DFT results

## amorphous InGaZnO4 with a surface OH density of 6.9 nm⁻², surface Zn atom (bonded to H and 3 O; 3.4 Å below the adsorbate-free surface's top heavy atom) beside intact adsorbed SiHCl3, surface coverage 0.86 nm⁻²
r2SCAN+rVV10 results
remark: one small patch, and a learned potential made the glass; the surface is metastable, as it has a lower form; at best metastable, as a reacted form is lower; a bond of the surface opens
zinc–hydrogen bond length: 1.72 Å
min. Zn-O bond distance: 1.88 Å
Zn-O bond length (max): 2.06 Å